WV [Pm$\bar{3}$m] by PW91 (remark: doubtful: it includes the strain energy of another functional's geometry) -> relative total energy (Cmmm phase taken as zero) -11.24 meV per atom
VSi [Amm2] by PBE+D2 (remark: doubtful: it includes the strain energy of another functional's geometry) -> relative total energy (Cmmm phase taken as zero) -40.95 meV per atom
Ta2Se5 [I4/mmm] by r²SCAN+rVV10 (remark: doubtful: it includes the strain energy of another functional's geometry) -> relative total energy (Cmmm phase taken as zero) 185.4 meV per atom
B2 FeCo [Pm$\bar{3}$m] by PET-OMat-S (machine-learned potential) -> relative total energy (Cmmm phase taken as zero) -43.07 meV per atom
Pt$_2$CoFe [P4/mmm] by optB88-vdW (remark: doubtful: it includes the strain energy of another functional's geometry) -> relative total energy (Cmmm phase taken as zero) 4.12 meV per atom
Ta$_2$O$_5$ (ditantalum pentoxide) [Cmmm], started as P2/m by MACE-MPA-0 (machine-learned potential) -> relative total energy (Cmmm phase taken as zero) 0.00 meV per atom
L11 CuPt by MACE-MPA-0 (machine-learned potential) -> relative total energy (Cmmm phase taken as zero) -70.25 meV per atom
L12 Ni$_3$Co [Pm$\bar{3}$m] by MS2 (remark: doubtful: it includes the strain energy of another functional's geometry) -> relative total energy (Cmmm phase taken as zero) 9.58 meV per atom
B2 WTa by LDA (remark: doubtful: it includes the strain energy of another functional's geometry) -> relative total energy (Cmmm phase taken as zero) -33.72 meV per atom
ordered Mg$_{0.75}$Zn$_{0.25}$O [Pm$\bar{3}$m] by PBEsol -> relative total energy (Cmmm phase taken as zero) -1.86 meV per atom
BiPb [Pm$\bar{3}$m] by rSCAN (remark: doubtful) -> relative total energy (Cmmm phase taken as zero) 4.98 meV per atom
CoRu [R$\bar{3}$m] by PW91 (remark: not the ground state; doubtful: it includes the strain energy of another functional's geometry) -> relative total energy (Cmmm phase taken as zero) -193.7 meV per atom